Relaxed structures from a DFT study of these cases:
- the reaction Zr* + PEt3(g) → Zr(PEt3)* at the added Zr atom (originally bonded to 6 F) on β-ZrF4(100) with one added ZrF4 unit
- the reaction Zr(PEt3)* + 4 F* → ZrF4(PEt3)(g) at the added Zr atom (originally bonded to 6 F) on β-ZrF4(100) with one added ZrF4 unit
- the reaction Zr* + 4 F* → ZrF4(g) at the added Zr atom (originally bonded to 6 F) on β-ZrF4(100) with one added ZrF4 unit
- the reaction Zr* + 4 F* + PEt3(g) → ZrF4(PEt3)(g) at the added Zr atom (originally bonded to 6 F) on β-ZrF4(100) with one added ZrF4 unit
- the etch reaction ZrF4(s) + PEt3(g) → ZrF4(PEt3)(g) of bulk ZrF4 (C2/c)
- the added Zr atom (originally bonded to 6 F) carrying 1 PEt3 on β-ZrF4(100) with one added ZrF4 unit

They can include metastable forms and reference structures, such as a clean host or a free molecule. Learned potentials proposed many of the starting structures, and made any amorphous part.

A slab (C6F132H15PZr33), relaxed in r2SCAN+rVV10 with the first 54 atoms held:
187
Lattice="12.5928 0 0 3.1541 12.1914 0 0 0 35" pbc="T T F"
F 8.293 0.229 6.013
F 3.203 1.425 6
F 3.574 6.325 6.014
F 11.076 7.521 6
F 10.513 4.226 6.604
F 6.764 6.041 6.618
F 5.794 10.322 6.604
F 14.638 12.137 6.617
F 1.495 4.386 6.896
F 9.369 10.482 6.896
F 5.878 0.895 7.079
F 13.751 6.991 7.079
F 4.005 3.724 7.285
F 11.879 9.819 7.285
Zr 4.113 1.719 7.613
Zr 2.83 5.574 7.57
Zr 11.987 7.815 7.613
Zr 10.704 11.67 7.57
F 10.845 2.102 8.087
F 6.126 8.197 8.088
F 8.74 5.354 8.188
F 4.021 11.45 8.188
F 11.486 5.972 8.32
F 6.767 12.068 8.32
F 4.787 5.819 8.4
F 12.66 11.915 8.4
Zr 11.532 0.152 8.48
Zr 10.416 4.125 8.471
Zr 6.812 6.248 8.48
Zr 5.697 10.221 8.471
F 7.436 0.999 9.049
F 2.662 2.151 9
F 2.717 7.094 9.049
F 10.536 8.247 9.001
F 0.376 1.393 9.327
F 5.309 2.244 9.284
F 8.855 3.015 9.265
F 12.305 3.808 9.312
F 6.688 4.335 9.289
F 8.249 7.488 9.327
F 13.182 8.34 9.285
F 4.135 9.111 9.265
F 7.586 9.904 9.312
F 14.561 10.431 9.289
F 2.225 4.56 9.396
F 10.1 10.656 9.396
F 10.72 0.757 10.428
Zr 7.088 2.545 10.386
Zr 1.327 2.974 10.4
F 10.132 5.055 10.414
F 6.001 6.853 10.428
Zr 2.369 8.641 10.386
Zr 9.201 9.069 10.4
F 5.413 11.15 10.414
F 14.095 7.037 11.429
F 9.701 7.284 11.422
F 6.194 0.981 11.466
F 1.839 1.193 11.458
F 8.637 1.632 11.486
F 3.107 3.354 11.482
F 5.615 3.486 11.549
F 8.027 4.042 11.469
F 3.927 7.751 11.51
F 7.549 8.56 11.541
F 10.967 9.413 11.49
F 3.312 10.151 11.473
F 8.659 10.753 11.522
F 12.282 2.457 11.557
F 13.419 4.622 11.585
F 13.505 9.587 11.553
Zr 9.384 5.39 12.333
F 7.492 6.182 12.348
F 12.221 0.101 12.372
Zr 10.606 1.47 12.36
F 10.287 3.483 12.366
Zr 5.894 7.562 12.368
F 5.573 9.595 12.405
Zr 4.668 11.486 12.351
F 12.989 11.787 12.745
F 5.085 5.696 12.798
F 11.397 5.667 12.755
F 6.675 11.793 12.798
F 10.583 11.287 13.019
F 12.465 7.888 13.079
F 4.629 1.79 13.232
Zr 4.302 3.806 13.165
F 2.686 5.183 13.206
Zr 13.388 6.009 13.188
Zr 12.174 9.927 13.152
Zr 8.7 12.075 13.169
F 2.587 2.811 13.944
F 9.429 6.802 13.89
F 2.21 7.417 13.885
F 1.486 0.614 13.989
F 6.933 1.205 14.044
F 9.305 1.796 13.978
F 6.283 3.639 14.028
F 8.67 4.361 14.04
F 4.63 7.926 14.04
F 7.115 7.977 14.011
F 8.428 10.129 13.99
F 11.814 1.898 14.068
F 13.063 4.111 14.124
F 10.631 8.995 14.135
F 14.01 9.752 14.134
F 3.888 10.402 14.069
F 4.913 0.14 15.141
Zr 0.976 2.315 15.127
Zr 7.846 2.749 15.142
F 4.184 4.435 15.123
F 12.684 6.408 15.108
Zr 8.871 8.373 15.13
Zr 3.086 8.79 15.128
F 11.958 10.975 15.069
F 8.013 6.698 16.042
F 9.647 3.164 16.116
F 3.567 6.926 16.125
F 0.187 0.699 16.223
F 2.657 1.396 16.177
F 6.043 2.245 16.2
F 10.434 7.555 16.215
F 14.057 8.21 16.192
F 9.685 10.05 16.233
F 8.272 0.988 16.294
F 1.951 3.762 16.258
F 7.39 9.099 16.35
F 15.075 10.413 16.433
F 12.18 3.095 16.501
F 7.44 4.216 16.537
F 4.686 9.204 16.452
F 12.083 9.357 16.943
Zr 4.522 1.144 17.04
Zr 3.365 5.084 17.049
Zr 11.177 11.211 16.976
F 5.413 5.451 17.178
Zr 12.421 7.267 17.178
F 6.837 11.426 17.165
F 14.065 5.894 17.255
F 11.535 5.434 17.413
F 6.293 0.044 17.491
F 4.071 3.141 17.469
F 13.098 11.713 17.666
Zr 7.34 5.86 17.873
Zr 15.175 11.831 17.879
Zr 10.708 3.501 17.977
Zr 6.076 9.692 17.963
F 4.525 11.27 18.009
F 6.145 7.627 18.058
F 9.187 4.92 18.203
F 11.75 1.534 18.444
F 8.558 7.372 18.518
F 9.324 2.337 18.615
F 11.006 7.715 18.716
F 13.467 7.835 18.682
F 10.729 10.404 18.779
F 4.292 1.026 18.91
F 3.407 5.303 18.918
F 7.895 9.76 18.901
F 6.816 5.17 19.543
F 11.549 3.943 19.622
F 15.013 11.059 19.59
F 5.321 9.514 19.683
Zr 9.584 8.742 19.892
H 13.439 9.465 20.422
H 12.788 6.585 20.534
H 11.78 11.326 20.956
F 8.787 7.494 21.081
F 9.335 10.218 21.08
C 13.041 9.609 21.427
H 13.42 11.731 21.474
C 12.459 6.734 21.563
P 11.694 8.394 21.63
C 12.584 11.051 21.639
H 11.649 6.02 21.733
H 13.845 9.355 22.124
H 1.886 7.113 22.279
H 13.935 5.455 22.473
C 13.616 6.496 22.529
H 12.219 11.214 22.654
H 9.455 7.256 23.325
C 11.145 8.626 23.365
H 10.553 9.544 23.372
H 13.335 6.704 23.563
C 10.334 7.466 23.934
H 10.927 6.553 23.998
H 12.037 8.815 23.972
H 9.996 7.71 24.942

A slab (C6F132H15PZr33), relaxed in r2SCAN+rVV10 with the first 54 atoms held:
187
Lattice="12.5928 0 0 3.1541 12.1914 0 0 0 35" pbc="T T F"
F 8.293 0.229 6.013
F 3.203 1.425 6
F 3.574 6.325 6.014
F 11.076 7.521 6
F 10.513 4.226 6.604
F 6.764 6.041 6.618
F 5.794 10.322 6.604
F 14.638 12.137 6.617
F 1.495 4.386 6.896
F 9.369 10.482 6.896
F 5.878 0.895 7.079
F 13.751 6.991 7.079
F 4.005 3.724 7.285
F 11.879 9.819 7.285
Zr 4.113 1.719 7.613
Zr 2.83 5.574 7.57
Zr 11.987 7.815 7.613
Zr 10.704 11.67 7.57
F 10.845 2.102 8.087
F 6.126 8.197 8.088
F 8.74 5.354 8.188
F 4.021 11.45 8.188
F 11.486 5.972 8.32
F 6.767 12.068 8.32
F 4.787 5.819 8.4
F 12.66 11.915 8.4
Zr 11.532 0.152 8.48
Zr 10.416 4.125 8.471
Zr 6.812 6.248 8.48
Zr 5.697 10.221 8.471
F 7.436 0.999 9.049
F 2.662 2.151 9
F 2.717 7.094 9.049
F 10.536 8.247 9.001
F 0.376 1.393 9.327
F 5.309 2.244 9.284
F 8.855 3.015 9.265
F 12.305 3.808 9.312
F 6.688 4.335 9.289
F 8.249 7.488 9.327
F 13.182 8.34 9.285
F 4.135 9.111 9.265
F 7.586 9.904 9.312
F 14.561 10.431 9.289
F 2.225 4.56 9.396
F 10.1 10.656 9.396
F 10.72 0.757 10.428
Zr 7.088 2.545 10.386
Zr 1.327 2.974 10.4
F 10.132 5.055 10.414
F 6.001 6.853 10.428
Zr 2.369 8.641 10.386
Zr 9.201 9.069 10.4
F 5.413 11.15 10.414
F 14.065 7.056 11.436
F 11.014 9.429 11.421
F 6.19 0.982 11.455
F 1.842 1.196 11.457
F 8.64 1.623 11.485
F 3.102 3.366 11.488
F 5.618 3.499 11.549
F 8.039 4.024 11.469
F 9.708 7.299 11.452
F 3.925 7.739 11.51
F 3.322 10.139 11.475
F 8.667 10.739 11.53
F 12.288 2.456 11.566
F 13.415 4.633 11.565
F 7.549 8.557 11.552
F 13.518 9.582 11.571
F 12.231 0.098 12.348
Zr 9.382 5.385 12.332
F 7.489 6.166 12.302
Zr 10.609 1.467 12.362
F 10.302 3.483 12.371
Zr 5.891 7.558 12.369
F 5.584 9.595 12.419
Zr 4.671 11.484 12.351
F 5.085 5.701 12.817
F 11.391 5.684 12.768
F 6.676 11.812 12.767
F 13.009 11.784 12.773
F 10.595 11.337 12.968
Zr 12.154 9.93 13.127
F 4.629 1.797 13.197
Zr 4.3 3.808 13.171
F 2.682 5.181 13.221
Zr 13.389 5.997 13.186
F 12.449 7.895 13.179
Zr 8.695 12.089 13.165
F 9.365 6.731 13.94
F 2.217 7.442 13.853
F 10.451 9.028 13.876
F 1.494 0.606 13.992
F 9.29 1.798 13.971
F 2.606 2.799 13.959
F 6.271 3.63 14.035
F 13.045 4.034 14.049
F 8.663 4.332 14.018
F 4.638 7.946 14.049
F 7.14 7.885 14.022
F 8.36 10.197 14.012
F 6.913 1.213 14.065
F 11.798 1.836 14.088
F 3.876 10.401 14.071
F 13.988 9.758 14.154
F 4.885 0.216 15.144
Zr 0.976 2.306 15.123
Zr 7.847 2.751 15.141
F 4.182 4.427 15.133
F 12.833 6.281 15.117
Zr 8.889 8.404 15.089
Zr 3.055 8.793 15.121
F 11.877 10.87 15.057
F 10.688 7.634 15.887
F 9.628 3.149 16.132
F 3.537 6.906 16.085
F 7.26 9.186 16.126
F 2.663 1.433 16.196
F 1.918 3.805 16.231
F 14.045 8.194 16.244
F 9.703 9.983 16.239
F 0.234 0.685 16.259
F 8.267 0.961 16.265
F 6.093 2.312 16.282
F 7.484 4.361 16.429
F 8.295 6.917 16.41
F 15.06 10.417 16.43
F 12.166 3.076 16.485
F 4.636 9.162 16.486
Zr 4.537 1.19 17.046
Zr 11.18 11.198 17.005
Zr 3.342 5.103 17.051
F 12.146 9.404 17.058
F 5.419 5.462 17.156
Zr 12.366 7.257 17.175
F 6.82 11.483 17.201
F 11.461 5.419 17.335
F 14.062 5.909 17.35
F 6.27 0.026 17.434
F 4.046 3.17 17.483
F 13.108 11.777 17.612
Zr 7.313 5.81 17.944
Zr 6.138 9.688 17.861
Zr 15.171 11.813 17.899
Zr 10.715 3.481 17.971
F 6.21 7.613 17.998
F 4.501 11.167 18.072
F 9.164 4.885 18.25
F 10.64 7.76 18.365
F 11.768 1.53 18.455
F 8.094 9.547 18.482
F 9.333 2.325 18.631
F 13.129 7.684 18.849
F 10.716 10.493 18.824
F 4.361 1.068 18.92
F 3.49 5.366 18.912
F 8.337 7.098 19.234
F 6.699 4.901 19.486
F 11.577 3.963 19.59
F 14.912 11.033 19.59
F 5.726 9.559 19.707
Zr 9.573 8.768 19.899
F 11.161 8.567 20.924
F 8.886 10.267 20.866
H 6.397 7.018 21.072
H 8.631 5.196 21.207
H 11.06 5.958 21.321
C 6.697 7.418 22.043
H 6.384 8.465 22.043
C 9.041 5.672 22.102
P 8.527 7.426 22.054
H 10.813 4.439 22.168
C 10.557 5.498 22.172
H 8.557 5.2 22.963
H 6.242 5.569 23.092
H 10.969 5.943 23.079
H 4.946 6.755 23.108
C 6.028 6.635 23.168
H 8.605 10.185 23.245
H 10.122 8.195 23.637
C 9.034 8.099 23.678
C 8.393 9.443 24.014
H 7.31 9.357 24.11
H 6.348 6.98 24.153
H 8.805 7.348 24.442
H 8.78 9.814 24.964

A slab (C6F132H15PZr33), relaxed in r2SCAN+rVV10 with the first 54 atoms held:
187
Lattice="12.5928 0 0 3.1541 12.1914 0 0 0 35" pbc="T T F"
F 8.293 0.229 6.013
F 3.203 1.425 6
F 3.574 6.325 6.014
F 11.076 7.521 6
F 10.513 4.226 6.604
F 6.764 6.041 6.618
F 5.794 10.322 6.604
F 14.638 12.137 6.617
F 1.495 4.386 6.896
F 9.369 10.482 6.896
F 5.878 0.895 7.079
F 13.751 6.991 7.079
F 4.005 3.724 7.285
F 11.879 9.819 7.285
Zr 4.113 1.719 7.613
Zr 2.83 5.574 7.57
Zr 11.987 7.815 7.613
Zr 10.704 11.67 7.57
F 10.845 2.102 8.087
F 6.126 8.197 8.088
F 8.74 5.354 8.188
F 4.021 11.45 8.188
F 11.486 5.972 8.32
F 6.767 12.068 8.32
F 4.787 5.819 8.4
F 12.66 11.915 8.4
Zr 11.532 0.152 8.48
Zr 10.416 4.125 8.471
Zr 6.812 6.248 8.48
Zr 5.697 10.221 8.471
F 7.436 0.999 9.049
F 2.662 2.151 9
F 2.717 7.094 9.049
F 10.536 8.247 9.001
F 0.376 1.393 9.327
F 5.309 2.244 9.284
F 8.855 3.015 9.265
F 12.305 3.808 9.312
F 6.688 4.335 9.289
F 8.249 7.488 9.327
F 13.182 8.34 9.285
F 4.135 9.111 9.265
F 7.586 9.904 9.312
F 14.561 10.431 9.289
F 2.225 4.56 9.396
F 10.1 10.656 9.396
F 10.72 0.757 10.428
Zr 7.088 2.545 10.386
Zr 1.327 2.974 10.4
F 10.132 5.055 10.414
F 6.001 6.853 10.428
Zr 2.369 8.641 10.386
Zr 9.201 9.069 10.4
F 5.413 11.15 10.414
F 14.06 7.058 11.434
F 9.707 7.298 11.45
F 11.025 9.427 11.405
F 6.197 0.978 11.455
F 1.841 1.195 11.456
F 8.64 1.629 11.484
F 3.093 3.363 11.5
F 5.616 3.503 11.545
F 8.034 4.034 11.464
F 3.926 7.74 11.509
F 3.321 10.141 11.473
F 8.666 10.727 11.546
F 12.288 2.457 11.563
F 13.411 4.638 11.557
F 7.55 8.553 11.556
F 13.52 9.576 11.574
Zr 9.381 5.383 12.331
F 7.485 6.173 12.325
Zr 4.671 11.487 12.35
F 12.231 0.1 12.352
Zr 10.609 1.467 12.363
F 10.3 3.483 12.365
Zr 5.892 7.56 12.373
F 5.583 9.596 12.418
F 5.084 5.703 12.815
F 11.39 5.681 12.776
F 6.676 11.81 12.765
F 13.008 11.78 12.765
F 10.595 11.342 12.953
Zr 12.147 9.929 13.117
F 4.634 1.795 13.172
Zr 4.306 3.808 13.176
F 2.682 5.177 13.221
Zr 13.392 5.994 13.18
F 12.444 7.895 13.198
Zr 8.692 12.09 13.172
F 2.221 7.449 13.837
F 10.418 9.035 13.832
F 9.359 6.727 13.935
F 1.499 0.615 13.992
F 9.284 1.792 13.966
F 2.638 2.79 14
F 6.271 3.614 14.033
F 13.06 4.017 14.029
F 8.662 4.326 14.013
F 4.637 7.945 14.045
F 7.137 7.92 14.047
F 6.905 1.192 14.095
F 11.795 1.85 14.08
F 8.35 10.22 14.061
F 3.872 10.406 14.066
F 13.982 9.765 14.156
F 11.861 10.873 15.041
F 4.836 0.25 15.142
Zr 0.975 2.311 15.129
F 4.192 4.454 15.131
F 12.87 6.248 15.118
Zr 8.903 8.393 15.094
Zr 3.05 8.797 15.111
Zr 7.854 2.749 15.15
F 10.747 7.636 15.811
F 9.635 3.147 16.129
F 3.538 6.932 16.092
F 12.761 0.687 16.21
F 1.921 3.828 16.227
F 14.039 8.186 16.228
F 9.728 9.962 16.243
F 8.287 0.961 16.269
F 2.624 1.419 16.258
F 6.097 2.307 16.294
F 7.352 9.166 16.257
F 7.479 4.36 16.415
F 8.34 6.884 16.398
F 4.674 9.187 16.442
F 15.069 10.396 16.445
F 12.178 3.089 16.491
F 12.18 9.42 17.04
Zr 11.192 11.197 16.992
Zr 4.533 1.194 17.053
Zr 3.35 5.119 17.05
F 5.419 5.495 17.136
Zr 12.362 7.261 17.159
F 6.882 11.459 17.245
F 11.462 5.434 17.326
F 6.279 0.024 17.415
F 14.074 5.939 17.384
F 4.047 3.176 17.472
F 13.108 11.771 17.639
Zr 6.093 9.693 17.88
Zr 15.179 11.825 17.887
Zr 10.724 3.489 17.984
Zr 7.322 5.801 17.951
F 6.239 7.624 18.001
F 4.538 11.268 17.982
F 9.173 4.869 18.227
F 10.564 7.823 18.243
F 11.8 1.532 18.46
F 9.361 2.303 18.627
F 10.661 10.425 18.77
F 4.386 1.075 18.934
F 3.512 5.366 18.912
F 13.025 7.704 18.874
F 7.922 9.623 18.873
F 8.324 7.044 19.252
F 6.687 4.778 19.405
F 11.603 3.968 19.586
F 5.292 9.458 19.585
F 14.985 11.005 19.57
Zr 9.626 8.7 19.912
H 5.862 7.668 20.778
F 10.657 7.44 20.88
F 9.955 10.099 21.18
H 7.185 11.055 21.236
H 6.633 6.255 21.466
C 6.311 7.276 21.691
H 5.667 10.355 21.802
P 7.856 8.21 22.005
C 6.631 10.746 22.125
H 4.453 6.634 22.571
H 9.085 6.291 22.674
H 6.451 11.64 22.724
C 5.288 7.289 22.822
C 7.422 9.724 22.933
H 4.884 8.29 22.98
C 8.735 7.165 23.23
H 10.602 8.282 23.204
H 8.378 10.153 23.24
H 5.71 6.941 23.767
H 6.886 9.432 23.842
C 9.906 7.854 23.925
H 8.002 6.813 23.963
H 10.455 7.132 24.53
H 9.565 8.649 24.588

A slab (C6F132H15PZr33), relaxed in r2SCAN+rVV10 with the first 54 atoms held:
187
Lattice="12.5928 0 0 3.1541 12.1914 0 0 0 35" pbc="T T F"
F 8.293 0.229 6.013
F 3.203 1.425 6
F 3.574 6.325 6.014
F 11.076 7.521 6
F 10.513 4.226 6.604
F 6.764 6.041 6.618
F 5.794 10.322 6.604
F 14.638 12.137 6.617
F 1.495 4.386 6.896
F 9.369 10.482 6.896
F 5.878 0.895 7.079
F 13.751 6.991 7.079
F 4.005 3.724 7.285
F 11.879 9.819 7.285
Zr 4.113 1.719 7.613
Zr 2.83 5.574 7.57
Zr 11.987 7.815 7.613
Zr 10.704 11.67 7.57
F 10.845 2.102 8.087
F 6.126 8.197 8.088
F 8.74 5.354 8.188
F 4.021 11.45 8.188
F 11.486 5.972 8.32
F 6.767 12.068 8.32
F 4.787 5.819 8.4
F 12.66 11.915 8.4
Zr 11.532 0.152 8.48
Zr 10.416 4.125 8.471
Zr 6.812 6.248 8.48
Zr 5.697 10.221 8.471
F 7.436 0.999 9.049
F 2.662 2.151 9
F 2.717 7.094 9.049
F 10.536 8.247 9.001
F 0.376 1.393 9.327
F 5.309 2.244 9.284
F 8.855 3.015 9.265
F 12.305 3.808 9.312
F 6.688 4.335 9.289
F 8.249 7.488 9.327
F 13.182 8.34 9.285
F 4.135 9.111 9.265
F 7.586 9.904 9.312
F 14.561 10.431 9.289
F 2.225 4.56 9.396
F 10.1 10.656 9.396
F 10.72 0.757 10.428
Zr 7.088 2.545 10.386
Zr 1.327 2.974 10.4
F 10.132 5.055 10.414
F 6.001 6.853 10.428
Zr 2.369 8.641 10.386
Zr 9.201 9.069 10.4
F 5.413 11.15 10.414
F 6.182 0.964 11.43
F 14.042 7.052 11.426
F 11.013 9.449 11.421
F 1.846 1.194 11.45
F 8.635 1.631 11.486
F 3.101 3.362 11.476
F 5.623 3.491 11.548
F 8.036 4.041 11.465
F 13.397 4.635 11.548
F 9.704 7.299 11.466
F 3.919 7.737 11.508
F 3.321 10.139 11.476
F 12.293 2.448 11.57
F 7.555 8.551 11.554
F 13.515 9.563 11.574
F 8.673 10.724 11.555
Zr 9.383 5.391 12.345
F 7.489 6.175 12.344
Zr 4.671 11.484 12.341
F 12.225 0.088 12.356
Zr 10.607 1.462 12.365
F 10.307 3.486 12.366
Zr 5.9 7.558 12.369
F 5.582 9.584 12.397
F 5.077 5.699 12.778
F 11.385 5.698 12.771
F 6.674 11.793 12.773
F 12.987 11.781 12.769
F 10.583 11.342 13.036
F 4.598 1.794 13.161
Zr 4.297 3.813 13.156
F 2.676 5.174 13.179
Zr 13.386 5.989 13.165
F 12.454 7.899 13.235
Zr 12.145 9.924 13.151
Zr 8.688 12.1 13.163
F 2.22 7.418 13.821
F 10.376 8.989 13.797
F 1.508 0.624 13.968
F 6.888 1.299 13.955
F 9.294 1.799 13.966
F 2.62 2.816 13.971
F 6.233 3.669 14.048
F 13.049 4.017 14.017
F 8.662 4.311 14.008
F 9.357 6.706 14.007
F 4.643 7.907 14.032
F 11.799 1.831 14.084
F 7.147 7.93 14.055
F 14.068 9.787 14.087
F 8.344 10.236 14.077
F 3.937 10.399 14.07
Zr 0.982 2.306 15.106
Zr 7.823 2.741 15.115
F 4.148 4.482 15.114
F 12.854 6.227 15.11
Zr 8.903 8.449 15.115
Zr 3.057 8.784 15.062
F 11.872 10.655 15.078
F 4.917 0.254 15.154
F 10.784 7.711 15.898
F 8.147 0.919 16.131
F 3.469 6.944 16.103
F 13.928 8.235 16.125
F 0.283 0.671 16.213
F 2.692 1.44 16.189
F 9.577 3.086 16.171
F 1.899 3.805 16.244
F 7.312 9.209 16.241
F 6.089 2.334 16.293
F 9.726 9.939 16.334
F 7.48 4.413 16.36
F 4.72 9.098 16.388
F 12.149 3.046 16.458
F 8.398 6.986 16.519
F 15.208 10.265 16.451
F 13.36 11.873 16.755
Zr 3.339 5.099 17.027
Zr 4.55 1.181 17.07
F 5.403 5.497 17.096
Zr 12.405 7.248 17.127
Zr 11.254 11.259 17.118
F 11.504 5.409 17.253
F 14.067 5.925 17.34
F 12.163 9.445 17.344
F 6.793 11.483 17.271
F 6.246 0.005 17.481
F 4.053 3.183 17.471
Zr 15.08 11.829 17.767
Zr 7.288 5.78 17.903
Zr 6.004 9.695 17.854
Zr 10.71 3.513 17.953
F 6.266 7.6 18.001
F 4.43 11.198 18.042
F 9.199 4.985 18.164
F 11.666 1.52 18.418
F 10.658 7.531 18.465
F 11.921 12.022 18.724
F 9.306 2.513 18.754
F 13.156 7.643 18.847
F 7.857 9.586 18.785
F 4.342 1.106 18.949
F 3.493 5.377 18.888
F 10.33 10.185 18.929
F 6.71 4.733 19.354
F 8.263 6.992 19.431
F 14.6 10.913 19.352
F 11.666 4.007 19.528
F 5.328 9.407 19.6
Zr 9.458 8.612 19.727
H 12.683 6.288 20.52
H 13.293 9.168 20.578
H 11.584 10.992 21.066
F 8.681 9.166 21.379
H 11.392 5.644 21.496
C 12.213 6.365 21.5
P 11.458 8.028 21.584
C 12.813 9.254 21.553
H 13.172 11.371 21.693
C 12.333 10.683 21.796
H 13.547 8.958 22.307
H 13.579 5.023 22.473
C 13.215 6.043 22.604
H 14.079 6.705 22.568
H 11.914 10.808 22.796
H 8.948 7.011 22.876
C 10.76 8.148 23.273
H 10.265 9.118 23.34
H 10.251 6.051 23.585
H 12.771 6.11 23.599
C 9.772 7.03 23.592
H 11.593 8.155 23.982
H 9.338 7.18 24.581

A molecule (C6F4H15PZr), relaxed in r2SCAN+rVV10:
27
C6F4H15PZr
Zr -2.065 -1.443 1.672
F -3.413 -2.436 2.612
F -1.496 -2.784 0.417
F -3.142 -0.008 0.982
F -0.878 -1.044 3.132
P -0.045 0.031 0.247
C 0.076 -0.442 -1.52
C -1.219 -0.172 -2.282
C -0.306 1.848 0.239
C 0.662 2.676 -0.598
C 1.661 -0.189 0.88
C 2.031 -1.66 1.051
H 0.299 -1.512 -1.532
H 0.923 0.073 -1.982
H -1.138 -0.521 -3.312
H -2.063 -0.688 -1.821
H -1.456 0.892 -2.31
H -1.339 2.005 -0.082
H -0.274 2.154 1.289
H 1.694 2.55 -0.267
H 0.42 3.737 -0.521
H 0.613 2.406 -1.654
H 2.367 0.316 0.215
H 1.698 0.322 1.846
H 1.36 -2.154 1.755
H 1.983 -2.202 0.106
H 3.047 -1.756 1.436

A molecule (C6F4H15PZr), relaxed in r2SCAN+rVV10:
27
C6F4H15PZr
Zr 2.139 0.547 -2.397
F 1.066 2.103 -2.748
F 3.433 0.717 -3.806
F 1.386 -1.161 -2.856
F 3.314 0.607 -0.875
P 0.215 0.29 -0.275
C -0.268 1.919 0.419
C -1.359 1.967 1.484
C -1.338 -0.554 -0.799
C -2.177 -1.244 0.273
C 0.838 -0.673 1.153
C 1.396 -2.027 0.72
H -0.54 2.534 -0.444
H 0.664 2.346 0.802
H -1.475 2.986 1.858
H -2.323 1.658 1.079
H -1.127 1.327 2.336
H -1.922 0.208 -1.325
H -1.037 -1.276 -1.562
H -2.495 -0.56 1.058
H -3.073 -1.675 -0.176
H -1.627 -2.058 0.745
H 0.052 -0.793 1.903
H 1.629 -0.067 1.603
H 2.242 -1.9 0.043
H 0.647 -2.628 0.202
H 1.742 -2.596 1.583
